Computed values

formula & space group & system & functional & remark & result \\
\hline
CsBiNb2O7 & Pmc21, #26 & S_O (site 4 of 4), doped with 7.14% sulfur & rev-vdW-DF2 & - & calculated max. energy gap near E_F 1.375 eV; calculated electronic gap between occupied and empty levels 1.375 eV \\
FeZn2 & Cmcm & (110) surface, 10.2 Å film & MACE-MPA-0 (machine-learned potential) & - & surface formation energy 1.24 J/m2 \\
CuHg2InSe4 & Cm, #8 & - & HSE06 & - & calculated minimum vertical band gap 0.273 eV \\
ZrAgAl(11-20) slab & P-6m2, #187 & 4.5 Å thick film & LDA & - & mean density of states in a window of roughly ±0.2 eV centred on E_F 1.389 states/eV per atom \\
AuAg6Zn2(001) slab & C2/m, #12 & 9.5 Å thick film & LDA & - & mean density of states in a window of roughly ±0.2 eV centred on E_F 0.267 states/eV per atom \\
Ti3Cr3CN5 & P3m1 & neutral Cr vacancy (site 1 of 3), 48-atom cell, from the pure elements & PBEsol & not the ground state; doubtful & E_f 1.52 eV \\
Sr2CrNbO6 & C2/m & - & N12 & not the ground state & maximum local spin moment 2.616 μ_B \\
BeHg6Te7 & R3, #146 & Te_i^{0}, 28-atom supercell, elemental reference states & PBEsol & - & E_f 1.43 eV \\
SrNiSi2(10-10) slab & R-3m, #166 & 6.7 Å thick film & LDA & doubtful: it includes the strain energy of another functional's geometry & surface formation energy 1.44 J/m2 \\
RhCu5(10-10) slab & R32, #155 & 5.1 Å thick film & r2SCAN+SOC & - & mean density of states in a window of roughly ±0.2 eV centred on E_F 0.556 states/eV per atom \\
Ag2Al3 & R-3m & - & PET-MAD-S 1.6 (machine-learned potential) & - & average volume per atom 16.4 Å^3/atom \\
TiVO4 & Pmc21 & - & rSCAN & doubtful: it includes the strain energy of another functional's geometry & E_f -2.97 eV atom⁻¹ \\
CaAg11Zn & P-1, #2 & V_Ag^{0} (next to 9 Ag, 2 Ca and 1 Zn), cell size N_atoms = 26 & AM05 & - & mean density of states in a window of roughly ±0.4 eV centred on E_F 0.311 states/eV per atom \\
NiAg2Al4 & I4mm & (100) surface, 7.1 Å film & r2SCAN & doubtful: it includes the strain energy of another functional's geometry & surface formation energy 1.15 J/m2 \\
Ga3NPAs(010) slab & Imm2, #44 & 5.5 Å thick film & HSEsol & - & ionization potential (IP) 5.09 eV \\
Hf3Se & I-4, #82 & - & PBEsol & - & mean density of states in a window of roughly ±0.4 eV centred on E_F 0.679 states/eV per atom \\